Simulation summary

We ran DFT (r2SCAN) on rhombohedral Co2Sn3S3 in R-3, #148 and found that its B_0 is 99 GPa.